Computed values

We ran r²SCAN+rVV10 on the ligand transfer Cl* + Htfac → tfac* + HCl (tfac = trifluoroacetylacetonate), which hands tfac to a top Cu atom (originally bonded to 3 Cl) on CuCl(110) slab (simulation cell with a 1.60 nm² cross-section parallel to the surface) (remark: not checked against measurements; includes a rearrangement after desorption; the whole slab distorted, so it may not be the real surface) and found that its reaction energy of the product desorption step is -0.60 eV.
We ran r²SCAN+rVV10 on the ligand transfer Cl* + SiI(CH3)3 → I* + SiCl(CH3)3, which hands I to a top Mg atom (originally bonded to 5 Cl) on MgCl2(10-14) slab (simulation cell with a 1.56 nm² cross-section parallel to the surface) (remark: not checked against measurements; includes a rearrangement after desorption) and found that its reaction energy of the product desorption step is -0.01 eV.
When the etch step (*Ge)2(*GeH)Ge• + Br2(g) → (*Ge)2(*GeH)GeBr + Br(g) (the dangling bond taking Br from Br2) on H-Ge(100) surface (2×1, 1 H on each dimer atom) (computational cell spanning 1.28 nm² in the surface plane) is calculated with RPBE//r²SCAN+rVV10 (remark: not checked against measurements; other bonds change too), the energy required to desorb the volatile reaction product is 0.88 eV.
When the etch step *OH + *OH → *O + H2O(g) (H2O forming from OH and a neighbouring OH; once the site has reacted with 2 HBr) on bare anatase TiO2(101) (1.16 nm² cell) is calculated with RPBE//r²SCAN+rVV10 (remark: not checked against measurements; includes a rearrangement after desorption), the energy required to desorb the volatile reaction product is 0.20 eV.
When the etch step (*O)SiF3 + Cl(g) → *O• + SiClF3(g) (Cl• breaking the last Si-O back bond, from the Si side; once the site has reacted with 2 HF) on amorphous SiO2 with 4.1×10¹⁴ F atoms/cm² (starting geometry around one Si atom: Si-F bonds of 1.56, 1.57 and 1.57 Å, Si-O bond of 1.60 Å, in a cell of 1.45 nm²) is calculated with RPBE//r²SCAN+rVV10 (remark: not checked against measurements; one patch of a glass that a learned potential made; one site of one small amorphous model; the surface is metastable, as it has a lower form), the reaction energy of the product desorption step is -0.35 eV.
When the reaction Si-H* + Al(acac)3 → Si-Al(acac)2* + Hacac (ligand exchange on a hydrogen-ended surface) on Si(100)-(2×1), with one H on each dimer atom (1.18 nm² cell) is calculated with HSE06-D3(BJ)//r²SCAN+rVV10 (remark: not checked against measurements; includes a rearrangement after desorption), the energy cost of releasing the product molecule from the surface into the gas phase is -0.26 eV.
When the etch step (*N)2(*NH)SiF + HF(g) + NH3(g) → (*N)(*NH)SiF2 + *NH + NH3(g) (HF breaking the Si-N back bond (to *N), with NH3 as the proton's relay) on a-Si3N4 with 4.3 NH2/nm² and 4.3 NH/nm² (at the silicon atom that originally has one 1.61 Å Si-F bond and 1.70, 1.78 and 1.82 Å Si-N bonds, losing the 1.78 Å bond, 1.16 nm² per cell) is calculated with RPBE//r²SCAN+rVV10 (remark: not checked against measurements; a better way to the gas may need less; its edge-sharing tetrahedra may be unusually reactive; one patch of a glass that a learned potential made; one site of one small amorphous model; other bonds change too; the surface is metastable, as it has a lower form), the energy required to desorb the volatile reaction product is -0.14 eV.
When the ligand transfer F* + CCl4 → Cl* + CFCl3, which hands Cl to a top In atom (originally bonded to 6 F) on InF3(01-12) slab (simulation cell with a 1.17 nm² cross-section parallel to the surface) is calculated with r²SCAN+rVV10 (remark: not checked against measurements; includes a rearrangement after desorption), the reaction energy of the product desorption step is 0.01 eV.
We ran HSE06-D3(BJ)//r²SCAN+rVV10 on the etch step *Ga + *OH + HBr(g) → *Ga-Br + H2O(g) (HBr turning OH into H2O) on GaN(0001) with 75% of the surface Ga atoms terminated by OH and 25% by H2O (simulation cell with a 1.05 nm² cross-section parallel to the surface) (remark: not checked against measurements; a better way to the gas may need less; other bonds change too; the polar slab has an unscreened field; the surface is metastable, as it has a lower form) and found that its reaction energy of the product desorption step is 0.12 eV.